First-principles data

1. Ge, (V_Ge–Fᵢ) defect complex, net spin 2 μB at charge -1 and 1 μB at charge -2: HSE06 (remark: the spin is unsure) mass-weighted atomic displacement between the relaxed -1 and -2 charge states 3.91 amu^½ Å, largest shift in atomic position between the relaxed -1 and -2 charge states 0.42 Å
2. methylated a-SiO₂ (SiOCH model) with 2.8 Si-CH₃ and 1.4 OH per nm², inhibitor layer of (3-aminopropyl)triethoxysilane (bound by APTES + H* → SiC7H18NO2* + C2H6O), 1.45 nm² cell: ωB97M-V//r2SCAN+rVV10 (remark: r2SCAN+rVV10 missed its lab check on layers' densities and losses; another form might fill its gaps; one patch of a glass that a learned potential made; the slab may have a lower form; this layer may not form) saturation packing density, limited by available sites or by a loss of over 0.6 eV in energy gain relative to the first molecule 0.7 molecules per nm²
3. the reaction RuH2(PF3)2* → RuH(PF3)2* + H* on Al-terminated RuAl(100): harmonic transition-state theory on RPBE//rev-vdW-DF2 log10 of the rate constant of the forward reaction in s⁻¹ at 200 °C -0.4, log10 of the rate constant of the forward reaction in s⁻¹ at 300 °C 2.0, log10 of the rate constant of the forward reaction in s⁻¹ at 400 °C 3.8, log10(k_rev/s⁻¹) at 300 °C, per site at unit coverages 6.5
4. gas-phase dissociation Mo(vinyl)F5 → Mo(vinyl)F4 + F: B2GP-PLYP-D3(BJ)//ωB97X-D3(BJ) (remark: not checked against measurements) ΔE_diss(0 K) 3.09 eV